Simulation summary

Sr2Ca2Sb2Te (I4/mmm)
functional: HSE06 hybrid DFT
computed lowest direct band-gap energy E_dir: 1.027 eV

C12H10Se2 (No. 14)
functional: HSE06+D3
computed lowest direct band-gap energy E_dir: 2.997 eV

C4H7I2NS2 (Cc), +2.4% uniaxial strain along [010], other dimensions held
functional: HSE06 hybrid DFT
computed lowest direct band-gap energy E_dir: 3.238 eV

Li2TlNbO4 (No. 121)
functional: HSE06 hybrid DFT
computed lowest direct band-gap energy E_dir: 4.348 eV

NbAs2 (C2/m), -1% biaxial strain in the (100) plane
functional: LC-ωPBE
remark: doubtful
computed lowest direct band-gap energy E_dir: 2.668 eV

Au2Al2SeTe3 (No. 5)
functional: GGA-PBEsol
remark: doubtful: the gap is so narrow that the bands may be crossed or inverted
computed lowest direct band-gap energy E_dir: 0.129 eV

Rb2SrCdSb2 (No. 115)
functional: LDA (VWN)
computed lowest direct band-gap energy E_dir: 0.445 eV

Zn2HfZrN4 (No. 10)
functional: LDA+U
computed lowest direct band-gap energy E_dir: 1.425 eV

Pb5CdSe3Te3 (No. 156), biaxially strained by -1.5% in the (11-20) plane
functional: HSE06 hybrid DFT
computed lowest direct band-gap energy E_dir: 0.971 eV
hole conductivity effective mass (directional harmonic mean): 0.211 m_0
energy relative to the unstrained structure: 3.056 meV atom⁻¹
average in-plane stress (tensile positive): -1.099 GPa

lithium gallium nitride (Li3GaN2) (No. 206), biaxially strained by -2% in the (110) plane
functional: r2SCAN+D3(BJ)
computed lowest direct band-gap energy E_dir: 3.113 eV
measured: unstrained Li3GaN2 (Li3AlN2 type, Ia-3): optical gap = 4.15 eV (298 K, optical absorbance and photoacoustic)

Zn7MgSe7Te (P3m1)
functional: OFR2
computed lowest direct band-gap energy E_dir: 0.684 eV

InAl4As4Sb (No. 119)
functional: MN15
computed lowest direct band-gap energy E_dir: 2.839 eV